Calculated properties

Crystal, System, Theory, Remark, ΔE_ads relative to the clean surface (positive = weaker adsorption) [eV]
SiH3SiH2 adsorbed on Cl-precovered (9.2 nm⁻²) Si-terminated TaSi2(10-12), 1.53 nm² of surface per periodic cell, optB88-vdW//rev-vdW-DF2, "the same calculation in rev-vdW-DF2 missed its lab check on clean surfaces; the surface itself rearranges; the layer rearranges into a higher form than its reference, and a lower one may exist; the layer has a lower arrangement that the search missed; may include a further rebuilding of the surface; the layer is metastable; the clean surface was searched harder than the layer", 1.59
CH3O on (CH3)3CN-precovered Mo(321) (3.0 (CH3)3CN/nm²), 1.67 nm² of surface per periodic cell, rev-vdW-DF2, this method missed its lab check on clean surfaces; the layer has a lower arrangement that the search missed; the search may have missed a lower arrangement of the layer; the clean surface's cell may differ in width, 0.19
SiH2I2 adsorbed on Ni-terminated δ-Ni2Si(100) (axes b < a < c) precovered with 2.9 CH2CHCH2 per nm², 1.05 nm² of surface per periodic cell, rev-vdW-DF2, "this method missed its lab check on clean surfaces; the layer rearranges into a higher form than its reference, and a lower one may exist; it may split as it lands; an adsorbate has partly split; an adsorbed state may be short-lived", 1.23
Ru(acac)2(CO)2 adsorbed on Ru(10-15) precovered with 5.9 CO per nm², "1.69 nm² cell, acac: acetylacetonate", RPBE//rev-vdW-DF2, the same calculation in rev-vdW-DF2 missed its lab check on clean surfaces; an adsorbed state may be short-lived; it binds differently on the clean surface, 2.42
CH3CH2OH adsorbed on Ir(111) precovered with 1.9 (MeCp) per nm², 1.61 nm² cell, r2SCAN+rVV10//rev-vdW-DF2, the same calculation in rev-vdW-DF2 missed its lab check on clean surfaces; the clean surface's cell may differ in width; it binds differently on the clean surface, 0.20
atomic H adsorbed on Al/Ni-terminated NiAl(110) precovered with 4.9 Al(CH3) per nm², 1.64 nm² cell, optB88-vdW//rev-vdW-DF2, the same calculation in rev-vdW-DF2 missed its lab check on clean surfaces; the clean surface's cell may differ in width, 0.10
Rh(CH2CHCH2)3 adsorbed on Rh(111) precovered with 5.1 H per nm², 1.57 nm² cell, r2SCAN+rVV10//rev-vdW-DF2, the same calculation in rev-vdW-DF2 missed its lab check on clean surfaces; it may split as it lands; the slab's lower magnetic state isn't used, 0.06
"SiH3N(CH3)2/C6H6-covered tetragonal MoSi2(112) (Si-terminated, 1.8 C6H6/nm²)", 1.65 nm² of surface per periodic cell, optB88-vdW//rev-vdW-DF2, the same calculation in rev-vdW-DF2 missed its lab check on clean surfaces; an adsorbed state may be short-lived; the clean surface's cell may differ in width, 0.43
atomic I adsorbed on Si-terminated CoSi2(111) precovered with 3.4 (EtCp) per nm², 1.49 nm² of surface per periodic cell, RPBE//rev-vdW-DF2, the same calculation in rev-vdW-DF2 missed its lab check on clean surfaces; the layer has a lower arrangement that the search missed; the clean surface's cell may differ in width, -0.01
WBr5 adsorbate on a tetragonal WSi2(112) slab with Si termination and a pre-existing Cl adlayer of 6.4 atoms nm⁻², 1.24 nm² of surface per periodic cell, rev-vdW-DF2, "this method missed its lab check on clean surfaces; the surface itself rearranges; the layer rearranges into a higher form than its reference, and a lower one may exist; the layer has a lower arrangement that the search missed; may include a further rebuilding of the surface; it binds differently on the clean surface", 2.73